Calculated properties

| formula | space group | case | functional | result | experimental value |
|---|---|---|---|---|---|
| RuCuAl3 | I4mm | - | GGA-PBEsol | cell parameter a 3.127 Å; cell parameter along the c axis 13.82 Å | - |
| Sn2AuPtSr | No. 129 | (100)-oriented surface, 9.4 Å film | GGA-PBEsol | work function 4.0 eV | - |
| Ga2TiHf2 | No. 127 | (100)-oriented surface, 3.5 Å film | r2SCAN meta-GGA | work function 4.1 eV | - |
| Hg2GePbP4 | No. 82 | - | r2SCAN meta-GGA | B0 65 GPa | - |
| Ti2HfN | No. 65 | (100)-oriented surface, 4.6 Å film | HSE06 hybrid DFT | work function 4.3 eV | - |
| NiYGeSi | No. 63 | - | PET-OMat-S (machine-learned potential) | mean atomic volume 17 Å³ per atom | - |
| 1T-zirconium ditelluride | - | point defect Cu_Zr, 1 in 9 | DFT-LDA | D(E) averaged from about 0.4 eV below to about 0.4 eV above EF 0.400 states/eV per atom | - |
| Rh2Ti | - | (010) surface slab, about 12 Å thick | DFT-LDA | D(E) averaged from about 0.2 eV below to about 0.2 eV above EF 0.850 states/eV per atom | - |
| Rh2Ir | No. 141 | - | GGA-PBEsol | D(E) averaged from about 0.4 eV below to about 0.4 eV above EF 1.201 states/eV per atom | - |
| Sn8Cu3Au5 | No. 156 | point defect Pb_Sn (site 6 of 8), 1 in 24 | GGA-PBEsol | ΔE_sub 0.4 eV | - |
| antimony oxysulfide (Sb2OS2) | No. 36 | - | TASK | onset of the high-absorption region (α ≥ 10/μm) 2.478 eV; reflectance (589 nm) 29.95 %; refractive index at 589 nm 3.414; extinction coefficient κ (λ = 589 nm) 0.103; refractive index at 193 nm 1.747; extinction coefficient κ (λ = 193 nm) 2.096 | Sb2OS2 (kermesite, P-1): refractive index 2.75 (at 589 nm, anisotropic crystal) |
| AuPb2I7 | No. 2 | (100)-oriented surface, 12.9 Å film | r2SCAN meta-GGA | surface energy σ 0.1 J m⁻² | - |
| Ba2NiN2 | I4/mmm | (001) surface, 12.6 Å film | r2SCAN+rVV10 | net spin moment 0.4 μB per atom | - |
| Mo3NbS4Se4 | No. 8 | free-standing 2D crystal, 1 layer | r2SCAN+D3(BJ) | formation energy -0.9 eV atom⁻¹ | - |
| niobium oxide dibromide (NbOBr2) | No. 5 | free-standing 2D crystal, 2 layers | HISS | E_vac − E_VBM 6.7 eV | - |
| Zn4CdMgTe6 | No. 156 | point defect Va_Te^0 (site 1 of 6), 48-atom cell, from the pure elements | PET-OMat-S (machine-learned potential) | defect formation enthalpy ΔHf 2.2 eV | - |